Crystal; Space group; Method; Volume [Å³/atom]
Ag31TlS16; Imm2, #44; r2SCANh; 20.9